{"formula": "AlN(0001) with 3/4 ML of F (1 ML = one per top-layer Al atom)", "case": "surface F atom (bonded to Al; 0.1 Å below the adsorbate-free surface's top heavy atom; one of 7 alike) beside intact adsorbed SiH2Cl2, adsorbate coverage of 1.00 per nm²", "xc": "r2SCAN+rVV10", "remark": "the slab has an unscreened polarization field; at best metastable, as a reacted form is lower; a bond of the surface opens", "F–Al bond length [Å]": 1.65}
{"formula": "amorphous Al2O3 with 7.2 F atoms/nm²", "case": "surface F atom (bonded to Al, and to Mg of the adsorbate; 0.2 Å above the adsorbate-free surface's top heavy atom; one of 2 alike) beside intact adsorbed MgCp2, adsorbate coverage of 0.90 per nm²", "xc": "r2SCAN+rVV10", "remark": "one small patch, and a learned potential made the glass; the surface is metastable, as it has a lower form; partly dissociated, with a bond stretched by over 18%; a bond of the surface opens", "F–Al bond length [Å]": 1.72, "bond length between surface F and adsorbate Mg [Å]": 1.97}